Task: estimate the DFT (PBEsol) result for ZrGeSiN4 (I212121).
Answer: calculated minimum direct energy gap 2.911 eV